According to PBE, GaLuIn2O6 (#146) (remark: doubtful: it includes the strain energy of another functional's geometry) has a mixing enthalpy with respect to R3 GaIn3O6 and R3 GaLu3O6 of 7.911 meV atom⁻¹.